With r2SCAN, we obtain for rock-salt YP (space group Fm-3m) an Y phonon band center of 150 1/cm and a P phonon band center of 260 1/cm.

With r2SCAN+rVV10, we obtain for LiSrSb (space group Pnma) a Li phonon band center of 293 1/cm, a Sr phonon band center of 104 1/cm and a Sb phonon band center of 97 1/cm.

Calculations on ZnGa$_{2}$Se$_{3}$S (space group P1) with r2SCAN yield a Zn phonon band center of 144 1/cm, a Ga phonon band center of 179 1/cm, a Se phonon band center of 156 1/cm and a S phonon band center of 259 1/cm.

Calculations on lanarkite-type Pb$_{2}$O(SeO$_{4}$) with r2SCAN yield a Pb phonon band center of 79 1/cm, a Se phonon band center of 323 1/cm and an O phonon band center of 392 1/cm.

With r2SCAN+rVV10, we obtain for MgHgCd2S4 (space group I-42m) a Mg phonon band center of 261 1/cm, a Hg phonon band center of 57 1/cm, a Cd phonon band center of 99 1/cm and a S phonon band center of 247 1/cm.

Calculations on Fe$_{2}$(C$_{2}$O$_{4}$)(HPO$_{4}$)$_{2}$·2H$_{2}$O (space group P$\bar{1}$) with r2SCAN+U+rVV10 yield a Fe phonon band center of 256 1/cm, a H phonon band center of 1648 1/cm, a C phonon band center of 978 1/cm, a P phonon band center of 637 1/cm and an O phonon band center of 505 1/cm.

With r2SCAN, we obtain for MgZn$_{3}$F$_{8}$ (space group Cm) a Mg phonon band center of 344 1/cm, a Zn phonon band center of 191 1/cm and a F phonon band center of 283 1/cm.

Calculations on Cs2SnF6 (space group P-3m1) with r2SCAN yield a Cs phonon band center of 63 1/cm, a Sn phonon band center of 214 1/cm and a F phonon band center of 270 1/cm.

With r2SCAN, we obtain for CaAg2F8 (space group P4/mcc) an Ag phonon band center of 200 1/cm, a Ca phonon band center of 218 1/cm and a F phonon band center of 293 1/cm.

Calculations on La$_{2}$Cu$_{2}$O$_{5}$ (space group P4$_{2}$/m) with r2SCAN yield a La phonon band center of 139 1/cm, a Cu phonon band center of 209 1/cm and an O phonon band center of 375 1/cm.

Calculations on Zn$_{3}$Ga$_{2}$Cr$_{12}$S$_{24}$ (space group I$\bar{4}$m2) with r2SCAN yield a Zn phonon band center of 152 1/cm, a Ga phonon band center of 180 1/cm, a Cr phonon band center of 237 1/cm and a S phonon band center of 277 1/cm.

Calculations on D022 titanium trialuminide with r2SCAN yield a Ti phonon band center of 250 1/cm and an Al phonon band center of 269 1/cm.

With r2SCAN, we obtain for calcium oxide (space group P6$_{3}$/mmc) a Ca phonon band center of 245 1/cm and an O phonon band center of 358 1/cm.

With r2SCAN+rVV10, we obtain for Cu$_{2}$SnTe$_{3}$ (space group Imm2) an arithmetic mean of the phonon frequencies of 120 1/cm, a Debye temp. (from avg. phonon frequency) of 230 K, a largest phonon DOS gap of 0 1/cm, a zero-point energy correction of 22.3 meV per atom and a specific heat at constant volume at 298 K of 0.230 J/(g K).

With r2SCAN, we obtain for CsCl-type ErCd an Er phonon band center of 84 1/cm and a Cd phonon band center of 85 1/cm.

Calculations on trirutile Cr$_{2}$TeO$_{6}$ with r2SCAN+U yield a Cr phonon band center of 323 1/cm, a Te phonon band center of 261 1/cm and an O phonon band center of 498 1/cm.